DFT results

formula  symmetry  functional  min. optical phonon freq. at Γ (DFT-r2SCAN, neg. if imag.) [cm^-1]  maximum Γ-point phonon frequency ω<sub>max</sub> (r²SCAN, no non-analytic term correction) [cm^-1]  r2SCAN frequency of the softest cell-doubling mode (imaginary shown as negative) [cm^-1]  largest imaginary phonon frequency (r2SCAN, given as negative, 0 if none) [cm^-1]  highest frequency in the r²SCAN phonon dispersion [cm^-1]  avg. phonon freq. (DFT, r2SCAN) [cm^-1]
Ca<sub>3</sub>Cd<sub>2</sub>As<sub>2</sub>Se<sub>2</sub>  #166  r2SCAN, harmonic  52  241  29  0  245  136
BaAg<sub>2</sub>GeS<sub>4</sub>  #23  r2SCAN+rVV10, harmonic  42  391  33  0  410  173
LuGeSe3  R-3  r2SCAN+rVV10, harmonic  47  329  20  0  331  147
Sc<sub>2</sub>TeS<sub>2</sub>  #70  r2SCAN, harmonic  54  357  35  0  373  190